Computed values

According to r²SCAN molecular dynamics, the recoil ejection of I from the surface of I-modified (100) Si (2×1 reconstruction, starting termination of one H per dimer atom, 6.8 I-for-H substitutions per nm²) (3.732 eV I recoil perpendicular to and away from the surface, outermost site, 1 I–Si surface bond, cell area 1.18 nm², 0 K, one run) has a largest force drawing I back toward the surface of 1.88 eV/Å, a displacement of I along the outward surface normal at the maximum restoring force of 0.71 Å, an angle between the flight direction and the surface normal as the I comes clear of 2 °, a surface-parallel component of the I kinetic energy at escape of 0.00 eV, a slab kinetic energy at the moment of I escape of 0.55 eV and a largest slab-atom displacement at the moment the ejected I comes clear of 0.29 Å.